Simulation summary

Within PBEsol, a neutral Zn vacancy in Cd3ZnS4 [P-43m] (32-atom cell) (remark: doubtful: the moment doesn't fit the electron count, so bands are partly filled on this k-mesh) is found to have a calculated widest band gap in the vicinity of the Fermi level of 1.304 eV and a calculated energy separation between the highest filled and lowest empty states of 0.000 eV. Ge6Si [C2/m] was studied in AM05, where its calculated widest band gap in the vicinity of the Fermi level equals 0.282 eV and its calculated energy separation between the highest filled and lowest empty states equals 0.282 eV.